hybrid DFT (HSE06) gives MgMnBr4 (space group No. 10) a size of the largest magnetic moment inside any manganese atomic sphere of 4.56 μ_B.

hybrid DFT (HSE06) predicts that Rb2CeNb2O7 (space group No. 63) has a size of the largest magnetic moment inside any cerium atomic sphere of 0.96 μ_B.

hybrid DFT (HSE06) gives Bi3SnO7 (space group No. 20) a size of the largest magnetic moment inside any oxygen atomic sphere of 0.28 μ_B.

hybrid DFT (HSE06) predicts that SrMn4O8 (space group No. 166) has a size of the largest magnetic moment inside any manganese atomic sphere of 4.10 μ_B.